tetragonal CdPd₂Ti [#123] was studied in PBEsol, where its calculated band gap Eg equals 0.00 eV.